DFT results

At the DFT (PBEsol) level, ZrVSi₂O₇ (C2) (nonmagnetic calculation) shows an energy relative to the ferromagnetic start of 946.7 meV per V atom.

At the LDA (VWN) level, CdI2-type vanadium ditelluride (nonmagnetic calculation) (remark: doubtful: it includes the strain energy of another functional's geometry) shows an energy relative to the ferromagnetic start of -21.80 meV per V atom.